Calculated properties

compound	system	method	remark	result
amorphous InGaZnO₄ bearing 6.9 OH groups per square nanometer	O atom (bonded to O, and to Ga of the surface) of intact adsorbed O3, 0.86 nm⁻² coverage	r2SCAN ΔSCF on r2SCAN+rVV10 geometries	its lab check passed, but had no case like this; one small patch, and a learned potential made the glass; the surface is metastable, as it has a lower form; a bond of the surface opens	O 1s binding energy (referenced to the vacuum level of the adsorbate-free surface, calibrated to one measured line) 536.57 eV; O 1s binding energy shift relative to the substrate peak 2.03 eV; initial-state O 1s chemical shift referenced to the substrate signal 1.26 eV; O 1s final-state shift vs. the substrate line 0.77 eV
amorphous SiO₂ bearing 4.1 OH groups per square nanometer	N atom (in C12H33HfN4; bonded to H, 2 C and Hf; donating an H bond to O) of reacted Hf(NEtMe)4 (turned into C12H33HfN4 (with H from the slab, on O)), 0.69 nm⁻² coverage	HSE06 ΔSCF on r2SCAN+rVV10 geometries	its lab check passed, but had no case like this; one small patch, and a learned potential made the glass; the surface is metastable, as it has a lower form; other products may be lower	N 1s binding energy (referenced to the vacuum level of the adsorbate-free surface, calibrated to one measured line) 404.76 eV